{"compound": "vapor-phase exchange reaction [Ir(acac)(cod)] + BCl3 → [Ir(cod)Cl] + BCl2OC(CH3)(CHC(CH3)(O))", "system": "acac: acetylacetonate, cod: 1,5-cyclooctadiene", "method": "PW6B95-D3(BJ)//ωB97X-D3(BJ)", "remark": "not checked against measurements", "298 K enthalpy of the transition structure for elementary step 2 of 2 on the singlet PES relative to infinitely separated reactants [kJ/mol]": -31.6}
{"compound": "non-crystalline In-Zn oxide of metal composition In:Zn = 2:1", "system": "O atom (bonded to 2 In and 1 Zn; to 2 In and 2 Zn without the defect; 2.15 Å from the defect) at an O vacancy (charge +2; the missing O was bonded to 4 In; nearest metals In at 2.4 Å, In at 2.4 Å, In at 2.7 Å, In at 2.9 Å and Zn at 3.6 Å)", "method": "HSE06 on r2SCAN geometries", "remark": "such values missed their lab check; a learned potential made the glass", "¹⁷O quadrupole coupling C_Q (eQV_zz/h) [MHz]": 5.23}
{"compound": "monoclinic HfO2", "space_group": "P21/c, #14", "system": "zirconium substitutional on hafnium next to a scandium substitutional on hafnium, charge +1, spin 1, about C1 symmetry, nucleus: O with 3 Hf at 2.04 to 2.20 Å, 4.03 Å from the atom with the most spin", "method": "HSE06", "¹⁷O Fermi contact term [MHz]": -9.80, "uniaxial hyperfine constant b of the oxygen-17 nucleus (A∥ = a + 2b) [MHz]": -8.72, "C_Q(¹⁷O) [MHz]": -2.15, "EFG asymmetry parameter η": 0.77, "Voronoi atomic spin population ρ [electrons]": 0.101, "s-orbital spin population in the atom's PAW sphere [electrons]": 0.003}
{"compound": "oxygen interstitial (O_i) in the vicinity of the interface between HfO2/SiO2 and Si0.75Ge0.25(001) coherently strained to silicon", "system": "located 0.9 Å into the amorphous SiO2 film from interface 1, the upper (001) Si0.75Ge0.25 surface, attached to 2 Si at charge 0 and to 2 Si at charge -2", "method": "HSE06", "remark": "one site in one model; one charge is only metastable; its rebonding leaves an atom further out short of a bond; the defect moves or rebonds away from this site; not converged with the cell's size; its depth differs with its charge; this method missed its lab check", "defect transition level (-1/-2) above E_V of Si0.75Ge0.25 [eV]": -1.53, "E_CBM(Si0.75Ge0.25) − ε(-1/-2) [eV]": 2.44, "E_t − E_v (-1/-2), a-SiO2 [eV]": 2.62, "E_CBM(a-SiO2) − ε(-1/-2) [eV]": 4.85, "E_t − E_v (-1/-2), a-HfO2 [eV]": 1.92, "E_CBM(a-HfO2) − ε(-1/-2) [eV]": 3.63}
{"compound": "reconstructed amorphous Si3N4 with NH2 and NH, plus 0.9 HCl per nm²", "system": "recoil ejection of SiCl from the surface, whole SiCl group kicked along the outward surface normal, 3 Si–N bonds to the surface, group's Si atom 2.31 Å below the topmost atom, 1.16 nm² cell, 0 K", "method": "r²SCAN", "remark": "not checked against measurements; a learned potential made the glass", "energy to remove a neutral SiCl fragment to infinity without any relaxation [eV]": 12.19}
{"compound": "tetragonal P42/nmc Hf0.25Zr0.75O2 with Si substituting 3.12% of the cations", "system": "zero external stress, random alloy modelled by one Zr24Hf7SiO64 SQS", "method": "r2SCAN+rVV10", "remark": "this method missed its lab check", "ΔE relative to the polar Pca2_1 phase [meV per formula unit]": -8.2}
{"compound": "F/NiAl(110) with 17.3 F atoms nm⁻² adsorbed on the originally clean surface", "system": "0.92 nm² slab cell", "method": "rev-vdW-DF2//r2SCAN+rVV10", "remark": "a rebuilt layer, which a real surface needn't reach; r2SCAN+rVV10 missed its lab check on level shifts", "work-function difference, modified minus unmodified surface [eV]": 0.87}
{"compound": "pristine surface of amorphous Al2O3", "system": "C atom (bonded to H, 2 C and Ru; one of 10 alike) of intact adsorbed RuCp2, coverage 0.90 × 10¹⁴ cm⁻²", "method": "r2SCAN ΔSCF on r2SCAN+rVV10 geometries", "remark": "not checked against measurements; one small patch, and a learned potential made the glass; a bond of the surface opens", "core-level C 1s binding-energy shift (relative to C bonded to H, 2 C and Ru in gaseous RuCp2) [eV]": 1.78, "initial-state part of the C 1s shift (relative to C bonded to H, 2 C and Ru in gaseous RuCp2) [eV]": 2.62, "final-state (screening) part of the C 1s shift (relative to C bonded to H, 2 C and Ru in gaseous RuCp2) [eV]": -0.84}
{"compound": "vacant Si site near the boundary between Si4O5N2 and a Si(001) substrate", "system": "1.0 Å into the Si from interface 1, at a site bonded to 1 O + 3 Si, Fermi level at the VBM of Si, against Si", "method": "HISS", "remark": "one site in one model; not checked against measurements", "E^f (q = +1) [eV]": 2.79, "E^f (q = 0) [eV]": 3.49}
{"compound": "thermal-mode ALD of CoSi2, step 1 Co(CO)3(NO), step 2 SiH2Cl2, on the CoSi2(110) growth surface with both Co and Si in the terminating layer", "system": "doses: 10 Pa for 2 s then 100 Pa for 10 s, with 5 s purges", "method": "a mean-field microkinetic model on optB88-vdW//rev-vdW-DF2 (worse than guessing on published processes)", "remark": "this model missed its lab check; the model has no sink for the precursor's carbon, so any that stays limits growth; some by-products' volatility is assumed; saturation is unsure, as dense layers rebuild the surface; no growth of CoSi2, with solid Si3N4 favoured; that may be false, as this functional puts deposition too far uphill; not yet steady", "net areal density of Co atoms added per cycle at 400 °C [atoms/nm²]": 0.026, "net areal density of Si atoms added per cycle at 400 °C [atoms/nm²]": 0.053}
{"compound": "α-quartz SiO2", "space_group": "P3221", "system": "B on Si's site next to interstitial K, charge +1, spin 1/2, about C1 symmetry, nucleus: O with 2 Si at 1.60 to 1.62 Å, 2.48 Å from the atom with the most spin", "method": "HSE06", "atomic p spin population ρ_p (PAW sphere) [electrons]": 0.053}
{"compound": "WC", "space_group": "P-6m2, #187", "system": "freestanding 1.59-nm-diameter nanowire oriented along the [0001] direction, 54-atom W27C27 repeat unit", "method": "r²SCAN", "remark": "not checked against measurements; magnetic here, unlike the bulk, perhaps spuriously", "per-atom excess energy E_exc vs. bulk (0 K) [eV per atom]": 0.617, "effective surface energy γ_eff at 0 K (excess energy per nominal area) [J/m2]": 3.76}
{"compound": "otherwise clean Si(001)-2×1", "system": "reaction F* + H* → HF(g) (recombinative desorption) at facing atoms of two dimer rows (Si-F and Ge-H), 2.36 nm² cell", "method": "transition-state theory on HSE06-D3(BJ)//r2SCAN+rVV10", "remark": "r2SCAN+rVV10 missed its lab check on barriers; a bare dimer is flat rather than buckled in some state; a spin crossing wasn't calculated; a state with two lone dangling bonds may have a lower, spin-polarized form", "log10(k/s⁻¹) at 400 °C": -8.6, "log10(k/s⁻¹) at 600 °C": -3.5, "log10(k/s⁻¹) at 800 °C": -0.3, "log10(k/s⁻¹) at 1000 °C": 1.8}
{"compound": "one Pd adatom at the triangular-microfaceted B step of the Au(111) surface", "method": "RPBE", "E_step − E_terrace (adatom at the lower step edge) [eV]": -0.591}
{"compound": "initially clean Cu(111) with 4.6 O atoms added per nm²", "system": "recoil ejection of CuO from the surface, CuO incl. shared ligands, outward surface-normal recoil of 7.869 eV (one trajectory), 9 Cu-Cu and 2 O-Cu surface bonds, Cu 1.10 Å below the top atom, 0.66 nm² cell, 0 K", "method": "r2SCAN molecular dynamics", "magnetic moment summed over the atomic spheres of the CuO at 128.42 fs [Bohr magnetons]": 0.00, "magnetic moment summed over the atomic spheres of the CuO at 180.31 fs [Bohr magnetons]": 0.79}
{"compound": "InAlP2", "space_group": "P-4m2, #115", "system": "titanium substitutional on indium", "method": "DD-RSH-CAM", "remark": "this method missed its lab check on levels", "FWHM at 300 K of the luminescence from hole capture by a centre of charge -1 [eV]": 0.24}
{"compound": "the second intermediate in the aqueous cleavage of the Si-O bond of SiF-O at a corner of the cube Si8O12, whose other corners bear H (a cluster model of SiO2) by HF", "system": "3 further explicit waters, etchant at 1 mol/L, associative path; at this point: adduct", "method": "B3LYP-D4/C-PCM", "r(Si–O_leaving) [Å]": 2.021}
{"compound": "clean (-111) face of ZrO2 in the monoclinic phase", "system": "C atom (bonded to H and 2 C, and to Zr of the surface; one of 3 alike) of intact adsorbed MgCp2, coverage 0.75 × 10¹⁴ cm⁻²", "method": "HSE06 ΔSCF on r2SCAN+rVV10 geometries", "remark": "not checked against measurements; partly dissociated, with a bond stretched by over 18%", "C 1s core-level shift (CLS) referenced to the C atom with H, 2 C and Mg neighbors in an isolated MgCp2 molecule [eV]": -1.01}
{"compound": "non-crystalline In-Ga oxide of metal composition In:Ga = 1:5", "system": "O atom (bonded to 3 Ga; 2.96 Å from the defect) at an O vacancy (charge 0; the missing O was bonded to 3 Ga; nearest metals Ga at 1.4 Å, Ga at 1.6 Å, Ga at 2.8 Å, Ga at 3.2 Å and Ga at 3.4 Å)", "method": "r²SCAN", "remark": "not checked against measurements; a learned potential made the glass; with the core hole its sign may differ", "O 1s binding energy shift without final-state effects, relative to the O average in the defect-free film [eV]": 0.00, "defect-induced initial-state shift in the O 1s binding energy of the same atom [eV]": 0.08}
{"compound": "the reactant complex of the gas-phase ligand exchange ScHBr2 + BH3 → ScH2Br + BH2Br", "system": "singlet", "method": "ωB97X-D3(BJ)", "bond order (Mayer) of the additional H···B bonding interaction between the reactants": 0.67, "net Hirshfeld charge on the first reactant moiety [e]": 0.18}
{"compound": "a free-standing (111) film of 6 cation layers cut from polar orthorhombic (Pca21) ZrO2", "system": "polar axis c, with 1 × (OH⁻ added on the positive face and H⁺ added on the negative face), doped with 1 Si for Zr per 46 Å² cell, dopants in the middle layers", "method": "r2SCAN on r2SCAN+rVV10 geometries", "remark": "not checked against measurements; sensitive to the arrangement of H; its sign can depend on which middle layer the dopants took", "doping-induced change in the vacuum level difference (positive polar surface minus negative polar surface) [eV]": 0.34}
{"compound": "amorphous oxide with a metal composition of In:Ga:Zn = 2:1:1", "system": "O atom (bonded to 2 In and 1 Zn; 3.08 Å from the defect) at an O vacancy (charge +2; the missing O was bonded to 2 Ga and 1 Zn; nearest metals Ga at 1.8 Å, Zn at 1.9 Å, Ga at 2.7 Å, Ga at 2.7 Å and Ga at 3.4 Å)", "method": "r²SCAN", "remark": "not checked against measurements; a learned potential made the glass; without the cell's charged background, about 0.2 eV higher per unit of positive charge; with the core hole its sign may differ", "O 1s binding energy shift without final-state effects, relative to the O average in the defect-free film [eV]": -0.18, "defect-induced initial-state shift in the O 1s binding energy of the same atom [eV]": 0.26}
{"compound": "MoCpN adsorbed on Mo(110) precovered with 10.7 O per nm²", "system": "slab cell with a surface area of 1.12 nm²", "method": "rev-vdW-DF2", "remark": "this method missed its lab check on clean surfaces; the layer has a lower arrangement that the search missed", "reaction energy to form it from solid molybdenum and gaseous CH4, NH3 and H2 [eV]": 3.94}
{"compound": "non-crystalline Ga-Zn oxide of metal composition Ga:Zn = 2:1", "system": "O atom (neighbours Ga at 1.90 Å (which has 4 O), Zn at 1.98 Å (4 O), Zn at 2.05 Å (4 O), Zn at 2.10 Å (4 O); 1.75 Å from the defect) at an O vacancy (charge +2; the missing O was bonded to 2 Ga and 2 Zn; nearest metals Ga at 1.8 Å, Zn at 2.3 Å, Zn at 2.6 Å, Ga at 2.6 Å and Zn at 3.0 Å), 1 eV line broadening, absolute energy scale set by the measured peak of ZnO", "method": "r2SCAN with a full core hole", "remark": "not checked against measurements; a learned potential made the glass; includes a lasting rearrangement of the glass", "O K-edge absorption cross section at the 1st of 3 peaks [Mb]": 1.05, "O K-edge XAS peak cross-section (peak 2 of 3) [Mb]": 1.05, "maximum cross-section of the 3rd of 3 peaks in the O K-edge absorption spectrum [Mb]": 0.53}